Calculated properties

monoclinic HfO2 (P21/c), Pd on Hf's site, net spin 0 μB at charge -2 and 1 μB at charge -3; hybrid DFT (HSE06) (remark: the host also self-traps holes; such barriers missed their lab check, and real ones can be far lower); classical capture barrier from the configuration-coordinate curves (hole capture at charge -3) 2.13 eV; Marcus capture barrier (hole capture at charge -3) 1.81 eV